The Mg_Si–Ti_Si pair in β-Si3N4 (charge -2, atom: Mg with 4 N at 1.94 to 1.95 Å, part of the defect) was studied in HSE06 ΔSCF on r2SCAN geometries (remark: such values missed their lab check, which had only other elements; the frozen core may make Mg's shifts 10 to 20% too large), where its Mg 2p core-level binding energy shift relative to substitutional Mg on the Si site in charge state -2 equals 0.16 eV. The Sc_Mg–Vac_O pair in B1 MgO (charge +1, atom: Mg with 5 O at 2.06 to 2.14 Å, 2.1 Å from the defect) was studied in r2SCAN ΔSCF (remark: such values missed their lab check, which had only other elements; the frozen core may make Mg's shifts 10 to 20% too large), where its Mg 2p core-level shift relative to the perfect crystal equals 0.05 eV, its initial-state contribution to the Mg 2p core-level shift relative to the perfect crystal equals 0.43 eV and its final-state contribution to the Mg 2p core-level shift relative to the perfect crystal equals -0.38 eV. The Ga_Al–Mg_Al pair in wurtzite AlN in P63mc (charge -1, atom: Mg with 4 N at 2.01 to 2.05 Å, part of the defect) was studied in r2SCAN ΔSCF (remark: such values missed their lab check, which had only other elements; the frozen core may make Mg's shifts 10 to 20% too large), where its Mg 2p core-level binding energy shift relative to substitutional Mg on the Al site in charge state -1 equals -0.01 eV, its initial-state component of the Mg 2p XPS chemical shift, referenced to magnesium substituting for aluminum in the -1 charge state equals -0.01 eV and its final-state contribution to the Mg 2p core-level shift relative to Mg on the Al site in charge state -1 equals 0.00 eV.